{"compound": "Sr4Ir2CoPt", "space_group": "Pm", "method": "vdW-DF2", "density of states within about 0.4 eV of the Fermi level [states/eV per atom]": 0.806, "spin polarisation near the Fermi level [%]": -26.74, "largest spin moment on one atom [μB]": 1.220}
{"compound": "MnP-type GePt", "space_group": "Pnma, no. 62", "system": "(110) facet, 6.2-Å-thick slab", "method": "MACE-MPA-0 (machine-learned potential)", "surface energy [J/m2]": 1.06}
{"compound": "Ba₄OZn", "space_group": "Cmcm, no. 63", "method": "MS-PBEl", "remark": "doubtful: it includes the strain energy of another functional's geometry", "energy of formation [eV/atom]": -0.87}
{"compound": "Ga5N4As", "space_group": "R3m", "system": "neutral N vacancy (site 4 of 4), 30-atom cell", "method": "LDA", "density of states within about 0.4 eV of the Fermi level [states/eV per atom]": 0.192}
{"compound": "Pd2Ag7", "space_group": "P-31m", "system": "(10-10) surface, 12.8 Å film", "method": "LDA", "work function [eV]": 4.59}
{"compound": "F₈LiNaY₂", "space_group": "Cmcm, no. 63", "system": "point defect Cl_{F} (next to 1 Na and 2 Y), sublattice concentration 1/16", "method": "HSE06", "computed widest gap near the Fermi level [eV]": 8.074, "computed gap between filled and empty levels [eV]": 8.074}
{"compound": "Ca₂O₃Sc", "space_group": "Immm, no. 71", "system": "(001) facet, 19.7-Å-thick slab", "method": "PBEsol", "work function [eV]": 3.27}
{"compound": "Zr3AuN", "space_group": "Pm-3m", "method": "MS2", "computed band gap [eV]": 0.00}
{"compound": "Sr2PdAuZn2", "space_group": "Pmc21", "method": "r²SCAN", "density [g/cm³]": 7.366, "mean distance to the nearest neighbour [Å]": 2.861, "lattice constant a [Å]": 4.661, "lattice constant b [Å]": 7.868, "lattice constant c [Å]": 7.492, "mean distance from Pd to its 4 nearest neighbours [Å]": 2.696}
{"compound": "IrBiSe", "space_group": "P213", "system": "(001) surface, 6.3 Å film", "method": "r²SCAN", "surface energy [J/m2]": 0.89}
{"compound": "AgAuInY", "system": "(110)-oriented film, about 10 Å thick, with copper in place of the outermost silver", "method": "r²SCAN", "density of states within about 0.2 eV of the Fermi level [states/eV per atom]": 0.449}
{"compound": "Cr₄VW₃", "space_group": "P4/mmm, no. 123", "method": "PBEsol", "density of states within about 0.2 eV of the Fermi level [states/eV per atom]": 0.605, "shear modulus (Hill average) [GPa]": 124.5, "Young's modulus (Hill average) [GPa]": 326.1, "elastic constant C11 [GPa]": 516.8, "elastic constant C12 [GPa]": 170.0, "elastic constant C13 [GPa]": 168.3}